With HSE06, we obtain for tetragonal LiMgBN2 (I-4m2) a computed band gap of 3.83 eV.